Calculations on PtO₂F₂ in P1̄ with evGW@r2SCAN yield a calculated minimum direct band gap of 3.747 eV. Calculations on TiOs₂Pb in Fm3̄m with HLE17 (remark: doubtful: the gap is so narrow that the bands may be crossed or inverted) yield a calculated minimum direct band gap of 0.169 eV. Calculations on Ga4Ge2TeSe in I-4 with HSEsol+SOC yield a calculated band gap of 0.83 eV. With PBEsol+SOC, we obtain for ZrIr₂ in Cmmm (on the lattice of TiIr2) a density of states N(E) averaged over approximately EF ± 0.2 eV of 0.543 states/eV per atom. Calculations on InAu₂Bi in Pm with DFT (LDA) yield a density of states N(E) averaged over approximately EF ± 0.2 eV of 0.394 states/eV per atom and an average Fermi velocity of 9.355 10⁵ m/s. Calculations on 4H-Au (started as P63/mmc) with DFT (LDA) (remark: doubtful) yield an average Fermi velocity of 13.45 10⁵ m/s. Calculations on NbCd₃ in Pm3̄m with PBEsol+DMFT yield a long-time d-shell moment in the paramagnet (maximum over sites) of 0.263 Bohr magnetons, a largest unscreened (instantaneous) d-shell local moment of 1.877 Bohr magnetons and a quasiparticle mass enhancement 1/Z of 1.212. With vdW-DF3-opt1, we obtain for Rh2CuSi in P4/mmm an enthalpy of formation of -0.49 eV/atom.